Calculated properties

amorphous-phase InGaZnO$_{4}$, O atom (bonded to 2 In and 1 Ga; 3.07 Å from the defect) at an O vacancy holding one H (charge -1; as H on metal; the missing O was bonded to 2 In and 1 Zn; nearest metals In at 1.9 Å, Zn at 2.2 Å, In at 2.2 Å, Ga at 3.3 Å and Ga at 3.6 Å) by LAK on r²SCAN geometries (remark: such values missed their lab check; a learned potential made the glass; it may ionize in a larger cell; metals trap two of the electrons, and in HSE06 such forms are almost never as stable as charge +1; includes a lasting rearrangement of the glass) → ¹⁷O QCC (C_Q) 4.81 MHz